Calculated properties

Task: estimate the r2SCAN result for yttrium on the tellurium site in α-tellurium(IV) oxide (#92).
Answer: nearest-neighbour Y–O distance, charge state +1 2.21 Å and displacement of Y from the lattice site in charge state +1 0.62 Å